Calculated properties

Task: estimate the DFT (r2SCAN) result for the Ca-Pt-Au compound Ca₂PtAu in P2₁/m.
Answer: volume per atom 23.9 Å3/atom